Calculated properties

When an In atom (bonded to 4 O and 1 H; to 4 O without the defect; 1.81 Å from the defect) at an O vacancy with one H 3.5 Å away (charge -1; as H on metal; the missing O was bonded to 3 In and 1 Ga; the metals nearest to the vacant site are In at 1.6 Å, In at 1.8 Å, In at 2.2 Å, Zn at 3.5 Å and Ga at 3.6 Å) in amorphous InGaZnO4 is calculated with LAK on r²SCAN geometries (remark: such values missed their lab check, which had only other elements; a learned potential made the glass; metals trap two of the electrons, and in HSE06 such forms are almost never as stable as charge +1), the ¹¹⁵In NMR quadrupolar coupling parameter C_Q is -188 MHz.
We ran r²SCAN with semicore states on an In atom (bonded to 5 O at 2.09 to 2.29 Å) in a-In–Ga–Zn–O with cation ratio In:Ga:Zn = 5:1:6 (sample 6, generated by quenching, no defect introduced) (remark: such values missed their lab check, which had only other elements; a learned potential made the glass) and found that its ¹¹⁵In NMR quadrupolar coupling parameter C_Q is 225 MHz.
When an In atom (with a share of the trapped electrons; neighbours O at 2.09, 2.11, 2.40 and 2.40 Å; nearest metal In at 2.80 Å; 2.63 Å from the defect) at interstitial H (charge -1; as a hydroxyl; nearest metals In at 2.5 Å, In at 2.5 Å, In at 2.6 Å, In at 2.8 Å and Ga at 3.0 Å) in amorphous indium-gallium oxide (1:1 In:Ga) is calculated with r²SCAN (remark: such values missed their lab check, which had only other elements; a learned potential made the glass; metals trap two of the electrons, and in HSE06 such forms are almost never as stable as charge +1; includes a lasting rearrangement of the glass), the ¹¹⁵In NMR quadrupolar coupling parameter C_Q is 358 MHz and the quadrupole asymmetry parameter η is 0.81.
When an In atom (bonded to 4 O at 2.01 to 2.11 Å) in amorphous In-Ga-Zn oxide (In:Ga:Zn = 2:1:1) (defect-free, quenched sample 8) is calculated with r²SCAN with semicore states (remark: such values missed their lab check, which had only other elements; a learned potential made the glass), the ¹¹⁵In NMR quadrupolar coupling parameter C_Q is -207 MHz.
We ran r²SCAN with semicore states on an In atom (bonded to 5 O at 2.11 to 2.17 Å) in amorphous indium-zinc oxide (2:1 In:Zn) (sample 7, generated by quenching, no defect introduced) (remark: such values missed their lab check, which had only other elements; a learned potential made the glass) and found that its ¹¹⁵In NMR quadrupolar coupling parameter C_Q is 208 MHz.
When an In atom (with a share of the trapped electrons; neighbours O at 2.15, 2.20, 2.28 and 2.33 Å; nearest metal Ga at 2.78 Å; 1.67 Å from the defect) at an O vacancy (charge 0; the missing O was bonded to 2 In and 1 Ga; nearest metals In at 1.7 Å, Ga at 1.8 Å, In at 2.6 Å, Zn at 3.7 Å and Ga at 3.8 Å) in amorphous In-Ga-Zn oxide (In:Ga:Zn = 10:1:1) is calculated with LAK on r²SCAN geometries (remark: such values missed their lab check, which had only other elements; a learned potential made the glass), the ¹¹⁵In NMR quadrupolar coupling parameter C_Q is -254 MHz and the quadrupole asymmetry parameter η is 0.40.
When an In atom (bonded to 5 O; 3.82 Å from the defect) at interstitial H (charge -1; as H on metal; nearest metals Zn at 1.6 Å, In at 2.3 Å, In at 2.6 Å, Zn at 3.7 Å and Ga at 3.7 Å) in a-In–Ga–Zn–O with cation ratio In:Ga:Zn = 3:1:1 is calculated with LAK on r²SCAN geometries (remark: such values missed their lab check, which had only other elements; a learned potential made the glass; usually not the lowest form at this charge; includes a lasting rearrangement of the glass), the ¹¹⁵In NMR quadrupolar coupling parameter C_Q is -196 MHz.
When an In atom (bonded to 6 O at 2.12 to 2.43 Å) in amorphous indium-zinc oxide (5:1 In:Zn) (sample 4, generated by quenching, no defect introduced) is calculated with r²SCAN with semicore states (remark: such values missed their lab check, which had only other elements; a learned potential made the glass), the ¹¹⁵In NMR quadrupolar coupling parameter C_Q is -262 MHz.